## wurtzite GaN [P63mc], F on N's site, with the pure elements as reservoirs
HSE06 results
remark: not checked against measurements
formation energy with the Fermi level at midgap: -1.53 eV
favoured charge state with the Fermi energy at the middle of the band gap: 2 e
formation energy in the +2 charge state with the Fermi level at the valence band maximum: -4.75 eV
formation energy in the 0 charge state with the Fermi level at the valence band maximum: 0.70 eV